Computed values

Formula, Symmetry, Case, Functional, Remark, Highest optical phonon frequency at Γ [cm-1]
cubic CoZrAs, "F-43m, No. 216", -2.4% biaxial strain in the (001) plane, r²SCAN, without LO-TO splitting, 273